Calculated properties

Task: estimate the DFT-r2SCAN result for CuRh₄Ti₃ (No. 123).
Answer: C_abs/V of a small sphere in water (400–700 nm) 8.1 μm²/μm³ and C_abs/V of a small sphere in water (700–1350 nm) 4.3 μm²/μm³

Q: What does r2SCAN+U give for WAmRa₂O₆ (No. 225)?
A: The C_abs/V of a small sphere in water (400–700 nm) is 0.09 μm²/μm³ and the C_abs/V of a small sphere in water (700–1350 nm) is 25 μm²/μm³.

Task: estimate the DFT-r2SCAN result for Co₂TiMg (No. 123).
Answer: C_abs/V of a small sphere in water (400–700 nm) 12 μm²/μm³ and C_abs/V of a small sphere in water (700–1350 nm) 3.6 μm²/μm³

Task: estimate the DFT-r2SCAN result for La2Rh2Cd (P4/mbm).
Answer: C_abs/V of a small sphere in water (400–700 nm) 16 μm²/μm³ and C_abs/V of a small sphere in water (700–1350 nm) 4.5 μm²/μm³

Task: estimate the DFT-r2SCAN result for Mg3Pd7As4 (C2/m).
Answer: C_abs/V of a small sphere in water (400–700 nm) 19 μm²/μm³ and C_abs/V of a small sphere in water (700–1350 nm) 5.8 μm²/μm³

Task: estimate the DFT-r2SCAN result for RuCoZrSi₂ (No. 119).
Answer: C_abs/V of a small sphere in water (400–700 nm) 16 μm²/μm³ and C_abs/V of a small sphere in water (700–1350 nm) 5.7 μm²/μm³

Task: estimate the DFT-r2SCAN result for Ga₂RhNiCa (No. 119).
Answer: C_abs/V of a small sphere in water (400–700 nm) 21 μm²/μm³ and C_abs/V of a small sphere in water (700–1350 nm) 6.0 μm²/μm³

Q: What does DFT-r2SCAN give for Zn₃AuLa₃ (No. 44)?
A: The C_abs/V of a small sphere in water (400–700 nm) is 27 μm²/μm³ and the C_abs/V of a small sphere in water (700–1350 nm) is 4.2 μm²/μm³.

Q: What does r2SCAN+rVV10 give for CaK₈Se₆ (No. 121)?
A: The C_abs/V of a small sphere in water (400–700 nm) is 0.88 μm²/μm³ and the C_abs/V of a small sphere in water (700–1350 nm) is 18 μm²/μm³.

Q: What does DFT-r2SCAN give for AgTe₂O₆ (No. 162)?
A: The C_abs/V of a small sphere in water (400–700 nm) is 7.0 μm²/μm³ and the C_abs/V of a small sphere in water (700–1350 nm) is 11 μm²/μm³.

Q: What does DFT-r2SCAN give for NiMnSb₂ (No. 164)?
A: The C_abs/V of a small sphere in water (400–700 nm) is 17 μm²/μm³ and the C_abs/V of a small sphere in water (700–1350 nm) is 4.9 μm²/μm³.

Task: estimate the DFT-r2SCAN result for YGeS (No. 129).
Answer: C_abs/V of a small sphere in water (400–700 nm) 25 μm²/μm³ and C_abs/V of a small sphere in water (700–1350 nm) 4.8 μm²/μm³

Task: estimate the DFT-r2SCAN result for Ni₃La₂Si₆ (No. 65).
Answer: C_abs/V of a small sphere in water (400–700 nm) 14 μm²/μm³ and C_abs/V of a small sphere in water (700–1350 nm) 6.1 μm²/μm³

Task: estimate the DFT-r2SCAN result for Ag₂La (No. 63).
Answer: C_abs/V of a small sphere in water (400–700 nm) 23 μm²/μm³ and C_abs/V of a small sphere in water (700–1350 nm) 4.8 μm²/μm³

Q: What does DFT-r2SCAN give for Cu₄Pd₄Fe (No. 139)?
A: The C_abs/V of a small sphere in water (400–700 nm) is 16 μm²/μm³ and the C_abs/V of a small sphere in water (700–1350 nm) is 4.1 μm²/μm³.

Q: What does DFT-r2SCAN give for Sc5Rh6In (Cmmm)?
A: The C_abs/V of a small sphere in water (400–700 nm) is 20 μm²/μm³ and the C_abs/V of a small sphere in water (700–1350 nm) is 5.4 μm²/μm³.

Task: estimate the DFT-r2SCAN result for AuVSc₂N (No. 123).
Answer: C_abs/V of a small sphere in water (400–700 nm) 19 μm²/μm³ and C_abs/V of a small sphere in water (700–1350 nm) 5.3 μm²/μm³

Q: What does DFT-r2SCAN give for Sc3AsN (Cmcm)?
A: The C_abs/V of a small sphere in water (400–700 nm) is 13 μm²/μm³ and the C_abs/V of a small sphere in water (700–1350 nm) is 8.4 μm²/μm³.

Q: What does r2SCAN+rVV10 give for Sn₃SbAs₂ (No. 42)?
A: The C_abs/V of a small sphere in water (400–700 nm) is 7.6 μm²/μm³ and the C_abs/V of a small sphere in water (700–1350 nm) is 3.6 μm²/μm³.

Q: What does DFT-r2SCAN give for AuCaP (No. 194)?
A: The C_abs/V of a small sphere in water (400–700 nm) is 12 μm²/μm³ and the C_abs/V of a small sphere in water (700–1350 nm) is 2.5 μm²/μm³.

Task: estimate the DFT-r2SCAN result for Pt₅SrGe₂ (No. 71).
Answer: C_abs/V of a small sphere in water (400–700 nm) 17 μm²/μm³ and C_abs/V of a small sphere in water (700–1350 nm) 5.2 μm²/μm³

Q: What does DFT-r2SCAN give for Ru₄NbHf₃ (No. 47)?
A: The C_abs/V of a small sphere in water (400–700 nm) is 9.6 μm²/μm³ and the C_abs/V of a small sphere in water (700–1350 nm) is 5.0 μm²/μm³.

Task: estimate the DFT-r2SCAN result for Fe2TaGe (Fm-3m).
Answer: C_abs/V of a small sphere in water (400–700 nm) 8.2 μm²/μm³ and C_abs/V of a small sphere in water (700–1350 nm) 4.3 μm²/μm³

Task: estimate the DFT-r2SCAN result for TlNd₃ (No. 221).
Answer: C_abs/V of a small sphere in water (400–700 nm) 20 μm²/μm³ and C_abs/V of a small sphere in water (700–1350 nm) 3.9 μm²/μm³